First-principles data

Yb(NO₃)₃ (space group P2₁/c); DFT (r2SCAN); crystal elongation from the Wulff construction: 1.04; proportion of the equilibrium particle surface occupied by the dominant facet type: 76 %
Ca2Hf7O16 (space group R-3); DFT (r2SCAN); crystal elongation from the Wulff construction: 1.19; flatness of the equilibrium crystal habit: 1; proportion of the equilibrium particle surface occupied by the dominant facet type: 80 %; Wulff-averaged surface energy: 1.13 J/m2; energy of formation for a particle 5 nanometres in size: -3.618 eV/atom; sphericity of the Wulff shape: 0.847
Mn₄Co₃ (space group R-3); DFT (r2SCAN); crystal elongation from the Wulff construction: 1.008; flatness of the equilibrium crystal habit: 1; proportion of the equilibrium particle surface occupied by the dominant facet type: 31 %; Wulff-averaged surface energy: 2.33 J/m2; energy of formation for a particle 5 nanometres in size: 0.060 eV/atom; sphericity of the Wulff shape: 0.96
Zr₃C₂ (space group R-3m); DFT (r2SCAN); crystal elongation from the Wulff construction: 1; flatness of the equilibrium crystal habit: 1.47; Wulff-averaged surface energy: 1.71 J/m2; energy of formation for a particle 5 nanometres in size: -0.616 eV/atom